{"compound": "TlFeTc₂O₈", "space_group": "P1̄, triclinic", "method": "r2SCAN+U", "cell volume per atom [Å^3/atom]": 17.1}
{"compound": "SrMg₁₄CoO₁₆", "space_group": "Pmmm, orthorhombic", "method": "HSE", "max abs(m) in Co atomic spheres [μ_B]": 2.53}
{"compound": "CaAuIn", "space_group": "Pnma, orthorhombic", "method": "r²SCAN", "unscreened Drude plasma energy [eV]": 3.87, "lowest principal unscreened plasma frequency [eV]": 3.19, "lowest volume plasmon energy Ep [eV]": 11.64, "total solar absorptance of an opaque surface [%]": 38, "daylight transmittance of a 10 nm film [%]": 23, "hyperbolic spectral bandwidth Δ(ħω) [eV]": 0.00}
{"compound": "ScIrSn", "space_group": "P-62m", "method": "r²SCAN", "L*": 74, "a*": -1, "CIELAB yellow-blue coordinate b*": -1, "colour coordinate C* (CIELAB)": 1}
{"compound": "C₅H₅BrClN", "space_group": "Pca2₁, orthorhombic", "method": "r2SCAN+rVV10", "electron effective mass m* [m_e]": 5.80}
{"compound": "Cu₂ZnSbS₄", "space_group": "I4̄2m, tetragonal", "method": "r²SCAN", "worst-axis ρ0λ [×10⁻¹⁶ Ω m²]": 69.7}
{"compound": "NbPdBi", "space_group": "I4/mmm, tetragonal", "method": "r²SCAN", "interband imaginary permittivity ε″ at 0.5 eV": 74, "interband imaginary permittivity ε″ at 0.75 eV": 35, "interband imaginary permittivity ε″ at 1 eV": 29, "interband imaginary permittivity ε″ at 1.25 eV": 23, "interband imaginary permittivity ε″ at 1.5 eV": 17, "interband imaginary permittivity ε″ at 2 eV": 15}
{"compound": "Nb₃S₅", "space_group": "P1, triclinic", "method": "r²SCAN", "worst-axis ρ0λ [×10⁻¹⁶ Ω m²]": 544}
{"compound": "ScNi₄Si", "space_group": "Cmmm, orthorhombic", "method": "r²SCAN", "mean Bader effective charge QB of Sc [e]": 1.66, "mean Bader effective charge QB of Ni [e]": -0.46, "mean Bader effective charge QB of Si [e]": 0.19}
{"compound": "TaP₃", "space_group": "Imm2, orthorhombic", "method": "r²SCAN", "elastic stiffness constant C44 [GPa]": 136, "elastic stiffness constant C55 [GPa]": 137, "elastic stiffness constant C66 [GPa]": 75.4}
{"compound": "Zr2Co15Ni2", "space_group": "R-3m", "method": "r²SCAN", "cell volume per atom [Å^3/atom]": 12.1}
{"compound": "FrCuCl2", "space_group": "Cmcm", "method": "HSE", "calculated minimum direct band gap [eV]": 3.59, "calculated band-gap energy (incl. SOC) [eV]": 3.56, "calculated lowest direct energy gap with spin–orbit effects [eV]": 3.56}
{"compound": "Ba₂YSe₃", "space_group": "C2/m, monoclinic", "method": "r2SCAN+rVV10", "electronic density of states at the Fermi level N(EF) [per eV per atom]": 0.32}
{"compound": "Ca4BiNTe", "space_group": "Cmcm", "method": "r2SCAN+rVV10", "distance to the convex hull [meV atom⁻¹]": 28, "cohesive energy [eV per atom]": 4.09, "density [g/cc]": 4.63, "formation energy with SOC [eV per atom]": -1.404}
{"compound": "Ce₂PbAt₂", "space_group": "P3̄m1, trigonal", "method": "r2SCAN+rVV10", "average Bader volume per Ce atom [Å3]": 24.6, "average Bader volume per Pb atom [Å3]": 45.9, "average Bader volume per At atom [Å3]": 54.6}
{"compound": "Cs₂MnVS₄", "space_group": "Fddd, orthorhombic", "method": "HSE", "calculated minimum direct band gap [eV]": 2.25}
{"compound": "BaHfAu₂Ga₂", "space_group": "P6̄m2, hexagonal", "method": "r²SCAN", "cell volume per atom [Å^3/atom]": 22.8}
{"compound": "KLi₂SbCl₆", "space_group": "R3̄, rhombohedral", "method": "r2SCAN with spin–orbit coupling", "SOC-induced valence-band spin splitting [meV]": 0.00, "valence-band spin-splitting coefficient α [eV Å]": 0.00, "spin-orbit-induced spin splitting in the conduction band [meV]": 0.00, "conduction band spin splitting parameter αc [eV Å]": 0.00}
{"compound": "BaNiUS₃", "space_group": "Cmcm, orthorhombic", "method": "r²SCAN", "Ni magnetic moment [μ_B]": -0.31, "U magnetic moment [μ_B]": 2.04}
{"compound": "Hf3NiRh2Ga3", "space_group": "P-62m", "method": "r²SCAN", "⟨ε2^inter⟩ (800–2500 nm)": 25}
{"compound": "Bi₄Ru₆O₁₉", "space_group": "P1, triclinic", "method": "r2SCAN shifted to the HSE06 gap", "n(589 nm) at 47° from the a axis": 2.56, "589 nm refractive index for polarization 29° off the c-axis": 2.74, "index of refraction at 589 nm for light polarized almost perpendicular to the ac-plane": 2.75}
{"compound": "Na₂SrPuBr₈", "space_group": "P2/m, monoclinic", "method": "r2SCAN+rVV10 shifted to the HSE06 gap", "n∞": 1.89, "ε∞": 3.57, "index of refraction n for 589 nm light": 2.05, "static electronic birefringence": 0.046, "birefringence value (Δn) at λ = 589 nm": 0.078, "direct absorption onset at α = 1 μm⁻¹ [eV]": 1.38}
{"compound": "Pb₂MnReO₆", "space_group": "I4mm, tetragonal", "method": "r2SCAN+U", "magnetic moment per atom [Bohr magnetons per atom]": 0.00}
{"compound": "Hf₂ZrAl", "space_group": "P4/mmm, tetragonal", "method": "r²SCAN", "Hf 5d partial density of states at the Fermi level per eV per Hf atom": 0.79, "Zr 4d partial density of states at the Fermi level per eV per Zr atom": 0.95, "Al 3p partial density of states at the Fermi level per eV per Al atom": 0.22}